According to r²SCAN, CaCr4C4 (space group I4/m, no. 87) has a site-projected magnetic moment of Cr of 0.73 Bohr magnetons and a site-projected magnetic moment of C of -0.12 Bohr magnetons.
At the r²SCAN level, La2TaRh3As4 (space group P-4m2) shows a site-projected magnetic moment of Ta of 0.36 Bohr magnetons.
At the r²SCAN level, Na2Ni2TiS4 (space group C2/m) shows a site-projected magnetic moment of Ni of 0.77 Bohr magnetons and a site-projected magnetic moment of Ti of -0.26 Bohr magnetons.
At the r2SCAN+U level, RbK2VF6 (space group P21/c) shows a site-projected magnetic moment of V of 1.54 Bohr magnetons.
At the r²SCAN level, Fe3Ni4Rh (space group Pmma, no. 51) shows a site-projected magnetic moment of Rh of 0.79 Bohr magnetons.
At the r2SCAN+rVV10 level, Cs2MgPu2Se6 (space group C2/m, no. 12) shows a site-projected magnetic moment of Pu of 4.18 Bohr magnetons.
At the r²SCAN level, NaPuO3 (space group Pnma, no. 62) shows a site-projected magnetic moment of Pu of 2.75 Bohr magnetons.
At the r²SCAN level, beta-YF3-type ytterbium fluoride shows a site-projected magnetic moment of Yb of 0.98 Bohr magnetons.
At the r2SCAN+U level, TlPb2PuBr8 (space group P2/m, no. 10) shows a site-projected magnetic moment of Pu of 4.81 Bohr magnetons.
According to r2SCAN+U, NaPu4Cl10 (space group I4/m) has a site-projected magnetic moment of Pu of 5.39 Bohr magnetons.
At the r2SCAN+U level, Ba3NpF10 (space group Cmcm) shows a site-projected magnetic moment of Np of 2.58 Bohr magnetons.
According to r²SCAN, Al2Cr4Se9 (space group P-3c1, no. 165) has a site-projected magnetic moment of Al of 0.04 Bohr magnetons.
According to r2SCAN+rVV10, C7H5CuN3O2 (space group Pnma, no. 62) has a site-projected magnetic moment of Cu of 0.63 Bohr magnetons and a site-projected magnetic moment of O of 0.06 Bohr magnetons.
At the r²SCAN level, K2CaAtO6 (space group Fm-3m) shows a site-projected magnetic moment of O of 0.16 Bohr magnetons.
At the r²SCAN level, Co5Al (space group C2/m, no. 12) shows a site-projected magnetic moment of Al of -0.07 Bohr magnetons.
According to r2SCAN+U+rVV10, MnSn5Cl12 (space group C2/m) has a site-projected magnetic moment of Mn of 4.52 Bohr magnetons.
According to r²SCAN, CeGd4N5 (space group I4/m, no. 87) has a site-projected magnetic moment of Ce of 0.41 Bohr magnetons and a site-projected magnetic moment of Gd of 6.94 Bohr magnetons.
According to r2SCAN+U+rVV10, Rb3Na3MnBr8 (space group R-3m, no. 166) has a site-projected magnetic moment of Mn of 4.60 Bohr magnetons.
At the r2SCAN+U level, RbCaNpCl6 (space group P-31c, no. 163) shows a site-projected magnetic moment of Np of 3.70 Bohr magnetons.
At the r²SCAN level, KEu(SO4)2 (space group P-1, no. 2) shows a site-projected magnetic moment of Eu of 6.00 Bohr magnetons.
At the r2SCAN+U level, SrMn4F12 (space group Im-3m) shows a site-projected magnetic moment of Mn of 3.88 Bohr magnetons.
At the r²SCAN level, TiTa3Nb4 (space group P4/mmm, no. 123) shows a site-projected magnetic moment of Ti of 0.60 Bohr magnetons and a site-projected magnetic moment of Nb of 0.09 Bohr magnetons.
At the r²SCAN level, La8RuAu2C (space group P-1, no. 2) shows a site-projected magnetic moment of Ru of -0.06 Bohr magnetons.
According to r²SCAN, Pd14PtAg (space group Amm2, no. 38) has a site-projected magnetic moment of Pt of 0.44 Bohr magnetons.